Computed values

1. RuSnPb7 [P-6]: r²SCAN (remark: doubtful: the cell and its end members may not have kept one structure) mixing enthalpy with respect to P-62m RuSn8 and P-62m RuPb8 28.04 meV/atom
2. RuSn3Pb5 [Amm2]: HISS (remark: doubtful: the cell and its end members may not have kept one structure) mixing enthalpy with respect to P-62m RuSn8 and P-62m RuPb8 17.27 meV/atom